compound, symmetry, functional, result
CuAg8, "Immm, No. 71", DFT-r2SCAN, Cu 3d partial density of states at the Fermi level per eV per Cu atom 0.081; Ag 4d partial density of states at the Fermi level per eV per Ag atom 0.038
Cr4Rh3Ir2, "C2/m, No. 12", DFT-r2SCAN, Cr 3d partial density of states at the Fermi level per eV per Cr atom 0.78; Rh 4d partial density of states at the Fermi level per eV per Rh atom 0.71; Ir 5d partial density of states at the Fermi level per eV per Ir atom 0.66
AcPt3Zn2, "P6/mmm, No. 191", DFT-r2SCAN, Ac 6d partial density of states at the Fermi level per eV per Ac atom 0.48; Ac 5f partial density of states at the Fermi level per eV per Ac atom 0.13; Pt 5d partial density of states at the Fermi level per eV per Pt atom 0.16; Zn 3d partial density of states at the Fermi level per eV per Zn atom 0.011
Pd4Au3, "C2/m, No. 12", DFT-r2SCAN, Pd 4d partial density of states at the Fermi level per eV per Pd atom 1.05; Au 5d partial density of states at the Fermi level per eV per Au atom 0.18
MgRuBi, I4/mmm, DFT-r2SCAN, Ru 4d partial density of states at the Fermi level per eV per Ru atom 0.91; Bi 6s partial density of states at the Fermi level per eV per Bi atom 0.007; Bi 6p partial density of states at the Fermi level per eV per Bi atom 0.35
Rh4Ir5, "Immm, No. 71", DFT-r2SCAN, Rh 4d partial density of states at the Fermi level per eV per Rh atom 0.96; Ir 5d partial density of states at the Fermi level per eV per Ir atom 0.86
Fe2Pd8Al, "C2/m, No. 12", DFT-r2SCAN, Fe 3d partial density of states at the Fermi level per eV per Fe atom 0.82; Pd 4d partial density of states at the Fermi level per eV per Pd atom 0.29; Al 3p partial density of states at the Fermi level per eV per Al atom 0.34
LaMnCuSi2, I-4m2, DFT-r2SCAN, La 5d partial density of states at the Fermi level per eV per La atom 0.51; La 4f partial density of states at the Fermi level per eV per La atom 0.083; Mn 3d partial density of states at the Fermi level per eV per Mn atom 0.60; Cu 3d partial density of states at the Fermi level per eV per Cu atom 0.13; Si 3p partial density of states at the Fermi level per eV per Si atom 0.25
Y3MgPd4, "P4/mmm, No. 123", DFT-r2SCAN, Y 4d partial density of states at the Fermi level per eV per Y atom 0.66; Pd 4d partial density of states at the Fermi level per eV per Pd atom 0.15
CaAgSn2, "Cmcm, No. 63", DFT-r2SCAN, Ca 3d partial density of states at the Fermi level per eV per Ca atom 0.25; Ag 4d partial density of states at the Fermi level per eV per Ag atom 0.053; Sn 5s partial density of states at the Fermi level per eV per Sn atom 0.056; Sn 5p partial density of states at the Fermi level per eV per Sn atom 0.34
NiPd5Zn4, "P4/mmm, No. 123", DFT-r2SCAN, Ni 3d partial density of states at the Fermi level per eV per Ni atom 1.46; Pd 4d partial density of states at the Fermi level per eV per Pd atom 0.17; Zn 3d partial density of states at the Fermi level per eV per Zn atom 0.006
Sc3TlB, "Pm-3m, No. 221", DFT-r2SCAN, Sc 3d partial density of states at the Fermi level per eV per Sc atom 0.84; Tl 6s partial density of states at the Fermi level per eV per Tl atom 0.004; Tl 6p partial density of states at the Fermi level per eV per Tl atom 0.84; B 2p partial density of states at the Fermi level per eV per B atom 0.44